When WNbSe₂S₂ in P-6m2 (2 + 2 superlattice) is calculated with rSCAN, the D(E) averaged from about 0.4 eV below to about 0.4 eV above E_F is 0.451 states/eV per atom.
When SnPbMg2Se2Te2 in P3m1 (2 + 2 superlattice) is calculated with SG4, the harmonic average of the effective mass of holes over crystal directions is 0.750 m_e.